PBEsol predicts that InAlO3 (space group R3c, #161) (on the lattice of BiAlO3) has a bulk modulus of 127 GPa.
MACE-MPA-0 (machine-learned potential) predicts that CoFe3N4 (space group Pc, #7) has a volume per atom of 9.3 Å3/atom.
r2SCAN gives ZrNb2WC4 (space group C2/m, #12) an a of 10.55 Å, a unit cell dimension b of 3.178 Å, a lattice parameter c of 5.519 Å, a density of 9.281 g/cm^3, an average nearest-neighbor distance ⟨dNN⟩ of 2.217 Å and a lattice parameter β (conventional cell) of 100.1 degrees.
TM predicts that Ni7Hg (space group Fm-3m, #225) (remark: doubtful) has a magnetic moment per atom of 0.47 μB per atom.
PET-OMat-S (machine-learned potential) gives La2Ni17 (space group R-3m, #166) a Voigt–Reuss–Hill shear modulus of 67.40 GPa, a VRH-averaged elastic modulus E of 175.3 GPa, a C11 of 239.1 GPa, a C12 of 105.8 GPa, a C13 of 92.56 GPa and a C33 of 259.6 GPa.
vdW-DF2 gives MgAuP (space group P63/mmc, #194) (at 8 GPa) a volume per atom of 18.2 Å3/atom.
PBEsol predicts that Sr2IrBiO6 (space group P-1, #2) (remark: not the ground state) has a volume per atom of 14.1 Å3/atom.
MACE-MPA-0 (machine-learned potential) predicts that Cd2SiTe4 (space group I-42m, #121) has a bulk modulus of 20 GPa.
r2SCAN predicts that Mn6CN2 (space group P-31m, #162) (at 15 GPa) (remark: doubtful) has a volume per atom of 9.4 Å3/atom.
MACE-MPA-0 (machine-learned potential) predicts that Mn3Pd4In (space group I4/mmm) (remark: not the ground state) has a ΔHf of -0.33 eV atom⁻¹.
r2SCAN+SOC predicts that W6CoPtNi4 (space group Amm2, #38) (-4.5% biaxial strain in the (100) plane) has a DOS within ~0.4 eV of EF of 0.788 states/eV per atom.
r2SCAN predicts that Bi2MoO6 (space group Aea2, #41) (remark: doubtful) has a conduction-band effective mass of 1.55 m_0.
GFN1-xTB (tight binding) gives Ga3AlPAs3 (space group Pmm2, #25) a volume per atom of 23.1 Å3/atom.
HSE06 gives H8NC3Cl (space group P21/c, #14) (+2.4% uniaxial strain along [010]) a calculated band gap of 6.95 eV.
MS-PBEl gives Pd5AuP (space group P4/mmm, #123) a ΔHf of -0.33 eV atom⁻¹.
optB88-vdW predicts that Cu3Au-type TiPt3 (+1% uniaxial strain along [001]) (remark: doubtful) has a DOS within ~0.2 eV of EF of 0.544 states/eV per atom.